Computed values

- TiRh2 (space group Pnma): r2SCAN average QTAIM atomic volume of Ti 8.8 Å3, average QTAIM atomic volume of Rh 16.9 Å3
- SnGa5In (space group P4/mmm): r2SCAN average QTAIM atomic volume of In 20.9 Å3, average QTAIM atomic volume of Ga 20.1 Å3, average QTAIM atomic volume of Sn 28.1 Å3